Computed values

We ran r2SCAN on Sr2InVO6 in Fm-3m and found that its mass per unit volume is 5.726 g/cc, its average distance from each atom to its closest neighbor is 2.085 Å, its a is 7.973 Å and its mean distance between the vanadium site and the 6 closest atoms is 1.870 Å. When Ge$_2$Sn$_5$C in #6 is calculated with PBE, the mass per unit volume is 5.588 g/cc, the average distance from each atom to its closest neighbor is 2.410 Å, the a is 7.428 Å, the b lattice parameter is 4.236 Å, the lattice constant c is 7.532 Å and the conventional unit cell angle β is 109.7 degrees. When Zn$_6$S$_3$Se$_2$Te in #123 is calculated with PBE, the mass per unit volume is 5.649 g/cc, the average distance from each atom to its closest neighbor is 2.586 Å, the a is 3.769 Å, the lattice constant c is 16.02 Å and the mean distance between the zinc site and the 6 closest atoms is 2.667 Å. When CrNbN$_2$ in #187 is calculated with PBEsol (remark: not the ground state), the mass per unit volume is 7.710 g/cc, the average distance from each atom to its closest neighbor is 2.084 Å, the a is 2.878 Å, the lattice constant c is 5.193 Å and the mean distance between the chromium site and the 6 closest atoms is 2.059 Å. When Hf$_4$RuN$_5$ in #139 is calculated with PBE, the mass per unit volume is 12.87 g/cc, the average distance from each atom to its closest neighbor is 2.192 Å, the a is 3.188 Å, the lattice constant c is 22.48 Å and the mean distance between the ruthenium site and the 6 closest atoms is 2.245 Å. When LaO in #160 is calculated with PBE, the mass per unit volume is 5.656 g/cc, the average distance from each atom to its closest neighbor is 2.452 Å, the a is 4.006 Å, the lattice constant c is 9.815 Å and the mean distance between the lanthanum site and the 4 closest atoms is 2.453 Å. We ran PBEsol on PdPt$_3$ in #166 and found that its mass per unit volume is 19.31 g/cc, its average distance from each atom to its closest neighbor is 2.749 Å, its a is 2.758 Å, its lattice constant c is 27.09 Å and its mean distance between the platinum site and the 12 closest atoms is 2.763 Å. We ran PBEsol on HfSi in Fm-3m and found that its mass per unit volume is 9.227 g/cc, its average distance from each atom to its closest neighbor is 2.649 Å, its a is 5.298 Å and its mean distance between the silicon site and the 6 closest atoms is 2.649 Å. In the lab, HfSi (FeB type, Pnma) shows a density of 10.27 g/cm³. We ran PBEsol on BaSeTe in Cc and found that its mass per unit volume is 5.278 g/cc, its average distance from each atom to its closest neighbor is 2.885 Å, its a is 10.07 Å, its b lattice parameter is 5.068 Å, its lattice constant c is 9.509 Å and its conventional unit cell angle β is 116.9 degrees. When HfZr$_3$S$_8$ in #6 is calculated with PBEsol, the mass per unit volume is 4.998 g/cc, the average distance from each atom to its closest neighbor is 2.548 Å, the a is 6.499 Å, the b lattice parameter is 3.744 Å, the lattice constant c is 9.676 Å and the conventional unit cell angle β is 90.03 degrees. We ran PBEsol on InVO$_4$ in #65 and found that its mass per unit volume is 5.653 g/cc, its average distance from each atom to its closest neighbor is 1.905 Å, its a is 6.601 Å, its b lattice parameter is 6.831 Å, its lattice constant c is 2.993 Å and its mean distance between the indium site and the 6 closest atoms is 2.136 Å. As measured, InVO4 (phase not stated) has a density of 4.61 g/cm³ (crystalline phase). When CdZnSn$_4$O$_{10}$ in #38 is calculated with r2SCAN, the mass per unit volume is 6.172 g/cc, the average distance from each atom to its closest neighbor is 2.030 Å, the a is 10.54 Å, the b lattice parameter is 3.938 Å, the lattice constant c is 10.53 Å and the mean distance between the cadmium site and the 6 closest atoms is 2.298 Å. When SnHg3Se2Te2 in Pm is calculated with rVV10, the mass per unit volume is 8.312 g/cc, the average distance from each atom to its closest neighbor is 2.930 Å, the a is 4.274 Å, the b lattice parameter is 4.290 Å, the lattice constant c is 12.35 Å and the conventional unit cell angle β is 90.04 degrees. When NiHf$_2$ in #225 is calculated with PBEsol, the mass per unit volume is 11.99 g/cc, the average distance from each atom to its closest neighbor is 2.654 Å, the a is 6.129 Å and the mean distance between the hafnium site and the 4 closest atoms is 2.654 Å. When Sn$_3$C$_3$Si$_2$ in #156 is calculated with PBEsol, the mass per unit volume is 5.637 g/cc, the average distance from each atom to its closest neighbor is 2.168 Å, the a is 3.515 Å, the lattice constant c is 12.34 Å and the mean distance between the carbon site and the 4 closest atoms is 2.151 Å. We ran PBEsol on TiSiO4 in I41md and found that its mass per unit volume is 4.259 g/cc, its average distance from each atom to its closest neighbor is 1.792 Å, its a is 6.179 Å, its lattice constant c is 5.717 Å and its mean distance between the titanium site and the 6 closest atoms is 1.940 Å. When Sr$_2$SnNbO$_6$ in #123 is calculated with LDA, the mass per unit volume is 6.184 g/cc, the average distance from each atom to its closest neighbor is 2.171 Å, the a is 5.689 Å, the lattice constant c is 4.006 Å and the mean distance between the tin site and the 6 closest atoms is 2.013 Å. We ran PBE+D3(BJ) on SnSSe in Imm2 and found that its mass per unit volume is 5.549 g/cc, its average distance from each atom to its closest neighbor is 2.691 Å, its a is 3.720 Å, its b lattice parameter is 23.00 Å, its lattice constant c is 6.428 Å and its mean distance between the tin site and the 6 closest atoms is 2.723 Å. When TaNb$_2$P$_3$ in #12 is calculated with r2SCAN, the mass per unit volume is 7.895 g/cc, the average distance from each atom to its closest neighbor is 2.526 Å, the a is 14.09 Å, the b lattice parameter is 3.408 Å, the lattice constant c is 8.713 Å and the conventional unit cell angle β is 112.5 degrees. We ran PBEsol on CoTa$_2$ in #225 and found that its mass per unit volume is 13.76 g/cc, its average distance from each atom to its closest neighbor is 2.545 Å, its a is 5.878 Å and its mean distance between the tantalum site and the 4 closest atoms is 2.545 Å. When RbAgO in P4/nmm is calculated with PBEsol, the mass per unit volume is 4.659 g/cc, the average distance from each atom to its closest neighbor is 2.212 Å, the a is 4.647 Å, the lattice constant c is 6.910 Å and the average distance from the Ag site to its first coordination shell is 1.975 Å. When NaLaBi in #139 is calculated with PBE, the mass per unit volume is 5.604 g/cc, the average distance from each atom to its closest neighbor is 3.296 Å, the a is 5.032 Å, the lattice constant c is 17.36 Å and the mean distance between the sodium site and the 13 closest atoms is 3.936 Å. We ran PBEsol on CuGa4 in Im-3m and found that its mass per unit volume is 6.421 g/cc, its average distance from each atom to its closest neighbor is 2.432 Å, its a is 5.616 Å and its mean distance between the copper site and the 8 closest atoms is 2.432 Å. When ZrHfS$_4$ in #115 is calculated with PBE, the mass per unit volume is 5.338 g/cc, the average distance from each atom to its closest neighbor is 2.541 Å, the a is 4.395 Å, the lattice constant c is 6.408 Å and the mean distance between the sulfur site and the 2 closest atoms is 2.541 Å.